Crystal, Space group, Method, Density of states within about 0.2 eV of the Fermi level [states/eV per atom]
Ti4AsSiN2, P-6m2, HSE12s+SOC, 0.370
ZrNiZnAl, P-3m1, r²SCAN, 0.451